Calculated properties

PbSn2ZnS4 (Cm, no. 8) by HSEsol → calculated band gap E_g 1.32 eV
lithium thioantimonate (P-43m, no. 215), +1% (001) biaxial strain, out-of-plane dimension fixed by HISS → calculated band gap E_g 2.77 eV
NaAg2BiBr3Cl3 (P1, no. 1) by PBEsol+D3(BJ) → calculated band gap E_g 2.33 eV
La2YTl3S3TeSe2 (P1, no. 1) by r2SCAN0 → calculated band gap E_g 3.07 eV
Ca2Zr2PbGeO10 (P1, no. 1) by HSE → calculated band gap E_g 3.78 eV
Ga2S5 (I4/m, no. 87) by HLE17 → calculated band gap E_g 2.44 eV
ordered AlTe0.25Se0.5S0.25 (Pm, no. 6) by mTASK → calculated band gap E_g 2.35 eV
Hf2Nb2VN5 (P3m1, no. 156) by MS-PBEl → calculated band gap E_g 0.00 eV